Calculated properties

Al/Sc-terminated Al3Sc(111) surface with adsorbed Sc(CH3C(O)CHC(CH2)O) by RPBE//rev-vdW-DF2 (remark: the same calculation in rev-vdW-DF2 missed its lab check) -> reaction energy to form it from solid scandium and gaseous CH4, H2O and H2 4.33 eV
chlorine-passivated Si(100)-2×1 surface with one chlorine atom on each dimer atom, etch step (*Si)2(*SiCl)SiCl + HF(g) → (*Si)2SiClF + *SiHCl (HF breaking the Si-Si dimer bond), supercell cross-section 1.18 nm² by transition-state theory on rev-vdW-DF2//r²SCAN+rVV10 (remark: r2SCAN+rVV10 missed its lab check on barriers) -> log10(r/s⁻¹) for barrier crossing per vacant site from the gas at 1 Torr and 25 °C -20.0, log10(r/s⁻¹) for barrier crossing per vacant site from the gas at 1 Torr and 250 °C -10.1, log10(r/s⁻¹) for barrier crossing per vacant site from the gas at 1 Torr and 600 °C -4.7, log base 10 of the per-second reaction rate constant of the adsorbed species at 25 °C -13.4